First-principles data

## tetragonal CaBa₄F₁₀ in I4/m, tetragonal
r²SCAN results
maximum phonon wavenumber: 365 1/cm
highest zone-centre LO frequency: 365 1/cm
first moment of the normalized phonon density of states: 192 1/cm
equivalent Debye temperature for the first phonon frequency moment: 368 K
width of the widest forbidden frequency range between phonon bands: 21 1/cm
zero-point vibrational energy: 35.7 meV atom⁻¹

## hexagonal AgScGe in P-62m, hexagonal
r²SCAN results
remark: may be too low, without LO-TO splitting
maximum phonon wavenumber: 237 1/cm

## monoclinic BIT in Pc, monoclinic
r²SCAN results
maximum phonon wavenumber: 863 1/cm
highest zone-centre LO frequency: 863 1/cm
first moment of the normalized phonon density of states: 316 1/cm
equivalent Debye temperature for the first phonon frequency moment: 607 K
width of the widest forbidden frequency range between phonon bands: 0 1/cm
zero-point vibrational energy: 58.8 meV atom⁻¹

## trigonal NiBaTeO₆ in P312, trigonal
r2SCAN+U results
maximum phonon wavenumber: 706 1/cm
highest zone-centre LO frequency: 705 1/cm
first moment of the normalized phonon density of states: 389 1/cm
equivalent Debye temperature for the first phonon frequency moment: 747 K
width of the widest forbidden frequency range between phonon bands: 123 1/cm
zero-point vibrational energy: 72.4 meV atom⁻¹

## orthorhombic trirubidium arsenate in Pnma, orthorhombic
r²SCAN results
maximum phonon wavenumber: 834 1/cm
highest zone-centre LO frequency: 834 1/cm
first moment of the normalized phonon density of states: 267 1/cm
equivalent Debye temperature for the first phonon frequency moment: 513 K
width of the widest forbidden frequency range between phonon bands: 360 1/cm
zero-point vibrational energy: 49.7 meV atom⁻¹

## K2Pd3Se4 in Fddd
r2SCAN+rVV10 results
maximum phonon wavenumber: 257 1/cm
first moment of the normalized phonon density of states: 134 1/cm
equivalent Debye temperature for the first phonon frequency moment: 258 K
width of the widest forbidden frequency range between phonon bands: 16 1/cm
zero-point vibrational energy: 25.0 meV atom⁻¹
specific heat cv at 298 K: 0.302 J g⁻¹ K⁻¹

## rhombohedral RuZnMg₂O₆ in R3, rhombohedral
r²SCAN results
remark: may be too low, without LO-TO splitting
maximum phonon wavenumber: 707 1/cm

## LaAu2O4 in C2/c
r²SCAN results
maximum phonon wavenumber: 592 1/cm
highest zone-centre LO frequency: 592 1/cm
first moment of the normalized phonon density of states: 281 1/cm
equivalent Debye temperature for the first phonon frequency moment: 539 K
width of the widest forbidden frequency range between phonon bands: 21 1/cm
zero-point vibrational energy: 52.3 meV atom⁻¹

## orthorhombic Y₂Se₂S in Immm, orthorhombic
r2SCAN+rVV10 results
maximum phonon wavenumber: 332 1/cm
highest zone-centre LO frequency: 332 1/cm
first moment of the normalized phonon density of states: 156 1/cm
equivalent Debye temperature for the first phonon frequency moment: 300 K
width of the widest forbidden frequency range between phonon bands: 0 1/cm
zero-point vibrational energy: 29.1 meV atom⁻¹

## La6HfO12 in R-3
r²SCAN results
remark: has imaginary modes; may be too low, without LO-TO splitting
maximum phonon wavenumber: 616 1/cm

## K3AlO3 in C2/m
r²SCAN results
maximum phonon wavenumber: 810 1/cm
highest zone-centre LO frequency: 810 1/cm

## monoclinic IrAg₂F₆ in C2/m, monoclinic
r²SCAN results
remark: has imaginary modes; may be too low, without LO-TO splitting
maximum phonon wavenumber: 586 1/cm

## MnRe2O8 in C2/m
r2SCAN+U+rVV10 results
maximum phonon wavenumber: 1018 1/cm
highest zone-centre LO frequency: 1018 1/cm
first moment of the normalized phonon density of states: 389 1/cm
equivalent Debye temperature for the first phonon frequency moment: 747 K
width of the widest forbidden frequency range between phonon bands: 490 1/cm
zero-point vibrational energy: 72.4 meV atom⁻¹

## orthorhombic VMgO₃ in Pnma, orthorhombic
r2SCAN+U results
maximum phonon wavenumber: 766 1/cm
highest zone-centre LO frequency: 765 1/cm
first moment of the normalized phonon density of states: 381 1/cm
equivalent Debye temperature for the first phonon frequency moment: 730 K
width of the widest forbidden frequency range between phonon bands: 66 1/cm
zero-point vibrational energy: 70.8 meV atom⁻¹

## orthorhombic DyAsSe in Pnma, orthorhombic
r²SCAN results
remark: may be too low, without LO-TO splitting
maximum phonon wavenumber: 229 1/cm

## orthorhombic ZnMgBiO₄ in Imma, orthorhombic
r²SCAN results
remark: has imaginary modes; may be too low, without LO-TO splitting
maximum phonon wavenumber: 568 1/cm